First-principles data

## Co-Ni-Sn compound CoNi₂Sn₄ [C2/m, no. 12], (110) surface plane, slab thickness = 3.8 Å
WC results
theoretical band gap: 0.00 eV

## SrSnF6 [R-3m]
HSE06 results
theoretical band gap: 7.21 eV

## Ag₈As (silver arsenide) [I4/mmm, no. 139]
r2SCAN+SOC results
theoretical band gap: 0.00 eV

## Mg₂Rh₆C (magnesium rhodium carbide) [Fm3̄m, no. 225], (111) surface plane, slab thickness = 13.6 Å
r2SCAN results
theoretical band gap: 0.00 eV

## ordered Ga₀.₅Al₀.₅N [Pca2₁, no. 29], (100) surface plane, slab thickness = 13.6 Å
PBEsol results
theoretical band gap: 2.23 eV

## TlAlPo₂ [I4/mcm, no. 140], (101) surface plane, slab thickness = 5.4 Å
HSE06 results
theoretical band gap: 1.61 eV

## YSO [Cmce], (110) surface, 7.7 Å film
HSE06 results
theoretical band gap: 3.04 eV

## ordered CsAl₀.₂₅Ga₀.₇₅H₂ [Cm, no. 8]
RS-DDH results
theoretical band gap: 1.72 eV

## Mn-Ni-Zn compound MnNi₃Zn₂ [P3̄m1, no. 164], (101̄0) surface plane, slab thickness = 3.5 Å
HSE06 results
theoretical band gap: 0.00 eV

## TiAlNb2C4 [C2/m], (010) surface, 4.6 Å film
HSE12s results
theoretical band gap: 0.00 eV

## ordered Hf₀.₅Zr₀.₅Cu₃ [R3̄, no. 148], (112̄0) surface plane, slab thickness = 7.4 Å
PBEsol results
theoretical band gap: 0.00 eV

## Y4AlGa3O12 [P-1]
r2SCAN results
theoretical band gap: 5.16 eV

## Co₅BSi₂ [I4/mcm, no. 140]
r2SCAN results
theoretical band gap: 0.00 eV

## ordered Hf₀.₅Zr₀.₅SSe [Cm, no. 8], two-dimensional structure, N = 2 layers
HSE06+D3 results
theoretical band gap: 1.44 eV

## Ge₃NO₄F₃ [R3, no. 146]
r2SCAN+rVV10 results
theoretical band gap: 1.97 eV

## SrHOI [Pnma, no. 62], (010) surface plane, slab thickness = 6.3 Å
HSE12+SOC results
theoretical band gap: 4.26 eV

## ordered Cs₀.₅Rb₀.₅BrF₆ [R3̄m, no. 166]
HSE06 results
theoretical band gap: 5.39 eV

## V-W-Cr compound VW₃Cr₄ [P4/mmm, no. 123], (110) surface plane, slab thickness = 4.2 Å
PBEsol results
theoretical band gap: 0.00 eV

## Y₂NiN₂ (yttrium nickel nitride) [I4/mmm, no. 139]
HSE06 results
theoretical band gap: 0.00 eV

## ordered Ba₀.₅Sr₀.₅NiO₃ [P6̄m2, no. 187]
PBEsol+DMFT results
theoretical band gap: 1.98 eV

## FrCdI₃ (francium cadmium iodide) [C2/m, no. 12], (001) surface plane, slab thickness = 12.2 Å
HSE03 results
theoretical band gap: 3.91 eV

## RbTlZn₂Sb₂ (rubidium thallium zinc antimonide) [P3̄m1, no. 164], (112̄0) surface plane, slab thickness = 9.0 Å
MS-B86bl results
theoretical band gap: 0.85 eV

## Pd8ZnIn2 [C2/m], (110) surface, 7.8 Å film
HSE06 results
theoretical band gap: 0.00 eV

## BeCd₄Se₅ (beryllium cadmium selenide) [I4̄, no. 82]
HSE06 results
theoretical band gap: 1.95 eV

## CdSnHg₂Se₄ (cadmium tin mercury selenide) [Pmn2₁, no. 31], (110) surface plane, slab thickness = 11.4 Å
HSE12s results
theoretical band gap: 1.66 eV

## Nb-Rh-Al compound NbRhAl₂, film, in (110) orientation,, thickness: approx. 8 Å, indexing: ordered cell, substitution: Ru for outermost Al
HSE06 results
theoretical band gap: 0.00 eV

## Mg-Ir-Rh-In compound Mg₃Ir₂RhIn₃ [P6̄2m, no. 189]
r2SCAN results
theoretical band gap: 0.00 eV

## TiTa₂WN₄ (titanium tantalum tungsten nitride) [P3m1, no. 156], (112̄0) surface plane, slab thickness = 4.3 Å
r2SCAN results
theoretical band gap: 0.00 eV

## K2NiF4-type calcium orthogermanate
PBEsol results
remark: doubtful: it relaxed to a cell whose proportions differ from the given one's by over 8%
theoretical band gap: 3.25 eV

## YbFeGe [C2/m]
HSE06 results
theoretical band gap: 0.00 eV

## Ga3FeN4 [P-43m]
PBEsol results
remark: not the ground state; doubtful: two programs disagree under PBEsol
theoretical band gap: 0.05 eV

## RhPt3 [I4/mmm], (100) surface, 9.7 Å film
OFR2 results
theoretical band gap: 0.00 eV